Simulation summary

| Compound | Symmetry | Case | Functional | Remark | Result |
|---|---|---|---|---|---|
| zircon-type YAsO4 | I41/amd | at 300 K | r2SCAN | - | phonon thermal conductivity in the a direction inside one 100 nm grain 7.3 W/(m·K); κL ∥ b (within one 100 nm grain) 7.3 W/(m·K); phonon thermal conductivity in the c direction inside one 100 nm grain 12 W/(m·K) |
| Cd₄MgTe₅ | I-4m2 | electrons | r2SCAN + SOC | - | highest power factor normalised by the relaxation time at room temperature 1.3 ×10¹⁰ W/(m K² s); highest power factor normalised by the relaxation time at 600 K 3.6 ×10¹⁰ W/(m K² s); highest power factor normalised by the relaxation time at 900 K 6.3 ×10¹⁰ W/(m K² s) |
| paraguanajuatite (Bi₂Se₃) | - | electrons | PBEsol on HSE06 bands + SOC | The mobility isn't shown to be converged with the carriers' mesh of wavevectors | drift mobility along the a axis at room temperature 1100 cm²/(V s); drift mobility μc along c at room temperature 480 cm²/(V s) |
| Ag₂IrMg₂ | I4/mmm | - | r2SCAN | - | a-axis resistivity at room temperature 6.6 uOhm cm; c-axis resistivity at room temperature 5.7 uOhm cm |
| Mg(H₂PO₄)₂·2H₂O | P2₁/c | - | r2SCAN+rVV10 | - | isochoric specific heat capacity (298 K) 1.00 J g⁻¹ K⁻¹ |
| Ag2SnSe2S | Cmc21 | holes | r2SCAN + SOC | The undoped crystal's own electrons and holes change the coefficient by 10 μV/K or more up to 10¹⁸ per cm³ at 300 K, up to 10¹⁹ at 600 K and up to 10²⁰ at 900 K, and the second set's often at heavier doping and lower temperature too. Those values, of which some even have their sign reversed, hang on the gap, and on giving electrons and holes the same relaxation time. r2SCAN usually makes a gap too narrow. HSE06 gives these bands a gap of 0.80 eV | Seebeck coefficient α for a doping density of 1e+18/cm³ at 900 K -124 μV K⁻¹; Seebeck coefficient α for a doping density of 1e+19/cm³ at 900 K -63 μV K⁻¹; Seebeck coefficient α for a doping density of 1e+20/cm³ at 900 K 288 μV K⁻¹; Seebeck coefficient α for a doping density of 1e+21/cm³ at 900 K 161 μV K⁻¹ |
| Nb₃O₂₄P₆Sc | R3 | - | r2SCAN | - | vibrational contribution to the free energy at 50 K 94 meV per atom; vibrational contribution to the free energy at 100 K 92 meV per atom; vibrational contribution to the free energy at 200 K 85 meV per atom; vibrational contribution to the free energy at 298 K 71 meV per atom; vibrational contribution to the free energy at 600 K -1 meV per atom; vibrational contribution to the free energy at 1000 K -148 meV per atom |
| PdSSn | P2₁3 | - | r2SCAN | - | electronic contribution to the dielectric constant 27.9; ionic dielectric constant ε_ion 11.0; refractive index (RI) 5.28; refractive index anisotropy (Δn) 0.000; normal-incidence reflectance below the band gap 0.464; optical polarizability 12.6 Å³ per formula unit |